transition-state theory on rev-vdW-DF2//r2SCAN+rVV10 gives the reaction Ru(tmm)(CO)3 → C7H5O3Ru* + H* (by C-H scission; Ru(tmm)(CO)3 = tricarbonyl(trimethylenemethane)ruthenium) at a full inhibitor layer of aniline (bound by aniline → C6H6N* + ½ H2; 2.0 per nm²), less one molecule per cell, on bare tungsten(110) (1.48 nm² cell, gas at 10 Pa) (remark: not checked against measurements; with estimated vibrations) a log10 of the net rate per site in s⁻¹ at 150 °C, ignoring competing reactions of 4.2, a log10 of the net rate per site in s⁻¹ at 250 °C, ignoring competing reactions of 4.2 and a log10 of the net rate per site in s⁻¹ at 350 °C, ignoring competing reactions of 4.1.